Computed values

Q: What does rev-vdW-DF2 give for CH on the (100) surface of iridium?
A: The shortest C-Ir distance (adsorbate C, surface Ir) is 2.15 angstrom and the length of the C–H bond in the adsorbed state is 1.10 angstrom.